Simulation summary

crystal; space group; case; functional; remark; result
In8W7Se14S8; P-6; -; r2SCAN; -; heat of formation -0.7 eV per atom
Pd3NiSi4; C2/m; (31-2) surface plane, NM calculation; r2SCAN; perhaps lowered by a distortion; surface energy per unit area 1.2 J/m²
Rh5Cd2SiB2; P2/m; no spin; r2SCAN; -; cell volume per atom 13 Å^3/atom
CuLiRb2SeS; Pmm2; -; HSE06; -; "computed smallest direct gap 2.22 eV; bandgap calculated with spin–orbit coupling (SOC) 2.14 eV"